Task: estimate the PBE0-D3(BJ)//ωB97X-D3(BJ) result for gaseous RuS (name: ruthenium monosulfide) (remark: not checked against measurements; a ground state's spin is unsure).
Answer: adiabatic ionisation energy 8.31 eV

Q: What does ωB97M-V//ωB97X-D3(BJ) give for gaseous Mo(CO)3(PF3) (name: tricarbonyl(trifluorophosphine)molybdenum) (remark: not checked against measurements; far from the other functionals)?
A: The adiabatic ionisation energy is 7.81 eV.